dibismuth tritelluride [R3m], 2D form, 2 layers by r2SCAN+D3(BJ) => electron affinity 4.44 eV [observed: Bi2Te3 (R-3m): electron affinity = 5.2 eV]
TaCuZn₂, (110) surface slab, about 8 Å thick, with Ni for the outermost Cu by DFT (PBEsol) => density of states within about 0.2 eV of the Fermi level 0.531 states/eV per atom